compound & case & theory & remark & result \\
\hline
the gas-phase protolysis SiCl(CH3)3 + CH3OH → Si(CH3)3(OCH3) + HCl & - & r2SCAN-D4//ωB97X-D3(BJ) & - & H(products) − H(reactants) at 298 K 6.1 kJ/mol \\
gas-phase reaction AlF3 + H2O → AlF2(OH) + HF & - & ωB97M-V//PBE0-D3(BJ) & not checked against measurements & molar enthalpy of reaction, Δ_rH_m, at 298 K 37.8 kJ/mol; Gibbs free energy change of the reaction at 298 K and 1 bar 36 kJ/mol; Gibbs free energy change of the reaction at 500 K and 1 bar 34 kJ/mol; Gibbs free energy change of the reaction at 700 K and 1 bar 32 kJ/mol \\
gas-phase ligand exchange RhCp(CO)2 + Al(CH3)3 → Rh(CH3)(CO)2 + Al(CH3)2Cp & - & PBE0-D3(BJ)//ωB97X-D3(BJ) & not checked against measurements & H(products) − H(reactants) at 298 K 147.1 kJ/mol \\
the gas-phase reaction Al(C2H5)2(CH3) → Al(C2H5)(CH3) + C2H5 & - & CCSD(T)//PBE0-D3(BJ) & not checked against measurements & 298 K enthalpy of reaction 321.0 kJ/mol \\
gas-phase reaction Fe(acac)3 + HF → FeF(acac)2 + Hacac & acac: acetylacetonato & PBE0-D3(BJ) & not checked against measurements; a ground state's spin is unsure & molar enthalpy of reaction, Δ_rH_m, at 298 K 4.1 kJ/mol; entropy of reaction at 298 K and 1 bar 62 J/(mol K) \\
gas-phase reaction CH3N(CH3)CH2CHNCH3 → HN(CH3)2 + CH2CHNCH2 & - & RPBE//PBE0-D3(BJ) & not checked against measurements & 298 K enthalpy of reaction 43.5 kJ/mol \\
gas-phase ligand exchange AlCl3 + Al(N(CH3)2)3 → Al(N(CH3)2)Cl2 + Al(N(CH3)2)2Cl & - & ωB97M-V//ωB97X-D3(BJ) & not checked against measurements & H(products) − H(reactants) at 298 K -30.4 kJ/mol; reaction Gibbs energy ΔrG at 100 °C and 1 bar -38.0 kJ/mol; reaction Gibbs energy ΔrG at 200 °C and 1 bar -40.0 kJ/mol; reaction Gibbs energy ΔrG at 300 °C and 1 bar -42.0 kJ/mol; reaction Gibbs energy ΔrG at 400 °C and 1 bar -44.0 kJ/mol \\
gas-phase reaction Be(NEtMe)2 → BeH(NEtMe) + MeN=CHMe & - & CCSD(T)//PBE0-D3(BJ) & not checked against measurements & molar enthalpy of reaction, Δ_rH_m, at 298 K 171.1 kJ/mol \\
gas-phase ligand exchange between RuOF₄ and AlCl₃ to form RuOClF₃ and AlCl₂F & - & ωB97M-V//ωB97X-D3(BJ) & not checked against measurements & H(products) − H(reactants) at 298 K -60.6 kJ/mol; reaction Gibbs energy ΔrG at 100 °C and 1 bar -67.9 kJ/mol; reaction Gibbs energy ΔrG at 200 °C and 1 bar -69.9 kJ/mol; reaction Gibbs energy ΔrG at 300 °C and 1 bar -71.8 kJ/mol; reaction Gibbs energy ΔrG at 400 °C and 1 bar -73.8 kJ/mol \\
gas-phase reaction SnCl3(NEt2) → SnCl3(NHEt) + C2H4 & - & ωB97M(2)//PBE0-D3(BJ) & not checked against measurements & molar enthalpy of reaction, Δ_rH_m, at 298 K 81.9 kJ/mol \\
gas-phase oxidative-addition pathway from PtCl₂(CO)₂ + H₂ to PtH₂Cl₂(CO)₂ & - & ωB97M-V//ωB97X-D3(BJ) & this method missed its lab check on transition metals' reaction enthalpies & H(products) − H(reactants) at 298 K 69.8 kJ/mol; reaction Gibbs energy ΔrG at 100 °C and 1 bar 110.3 kJ/mol; reaction Gibbs energy ΔrG at 200 °C and 1 bar 121.8 kJ/mol; reaction Gibbs energy ΔrG at 300 °C and 1 bar 133.6 kJ/mol; reaction Gibbs energy ΔrG at 400 °C and 1 bar 145.5 kJ/mol \\
gas-phase reaction cyclo[C(C(CH3)2)CHCHC(CH2)CHCH] → cyclo[C(C(CH2)(CH3))CHCHC(CH2)CHCH] + H & - & CCSD(T)//PBE0-D3(BJ) & - & 298 K enthalpy of reaction 289.1 kJ/mol \\
gas-phase reaction BH2OC(CF3)(CHC(CF3)(O)) → BOC(CF3)(CHC(CF3)(O)) + H2 & - & r2SCAN-D4//PBE0-D3(BJ) & not checked against measurements & 298 K enthalpy of reaction 189.5 kJ/mol \\
gas-phase reaction Si(CH3)2(N(CH3)2)2 + Si(OH)2(OSiH3)2 → Si(CH3)2(N(CH3)2)(OSi(OH)(OSiH3)2) + HN(CH3)2 & second reactant: a molecular model of a geminal silanol; surface modeled: silica & r2SCAN-D4//ωB97X-D3(BJ) & not checked against measurements & H(products) − H(reactants) at 298 K -80.0 kJ/mol \\
gas-phase reaction AlH2(CH3CH(CH3)O) → AlH2 + CH3CH(CH3)O & - & PBE0-D3(BJ) & not checked against measurements & 298 K enthalpy of reaction 459.4 kJ/mol; entropy of reaction at 298 K and 1 bar 163 J/(mol K) \\
gas-phase reaction Ni(MeCp)2 + NH3 → Ni(MeCp)(NH2) + MeCpH & - & ωB97M-V//PBE0-D3(BJ) & not checked against measurements & molar enthalpy of reaction, Δ_rH_m, at 298 K 121.4 kJ/mol; Gibbs free energy change of the reaction at 298 K and 1 bar 107 kJ/mol; Gibbs free energy change of the reaction at 500 K and 1 bar 96 kJ/mol; Gibbs free energy change of the reaction at 700 K and 1 bar 86 kJ/mol \\